DFT results

MgTiIr2 (space group #225) was studied in DFT-PBEsol, where its bulk modulus equals 216 GPa.
Within HSE06+D3(BJ), W3MoS4O4 (space group #6) is found to have a bulk modulus of 99 GPa.